Simulation summary

Ag1 Pd3 [Cmmm] was studied in DFT-HSE06, where its near-Fermi-level density of states (DOS, window half-width ≈ 0.4 eV) equals 0.727 states/eV per atom.
Sc2ZrPdCu2Al3 [Amm2] was studied in vdW-DF3-opt2, where its atomic volume equals 16.8 Å³ per atom.
Within SevenNet-l3i5 (machine-learned potential), Ga4N2PSb [Cm] is found to have a min. optical phonon freq. at Γ (imag. as negative) of 51.65 cm^-1.
Ba1 Ge1 Si1 Sr1 Zn2 [P3m1] was studied in vdW-DF2, where its atomic volume equals 28.1 Å³ per atom.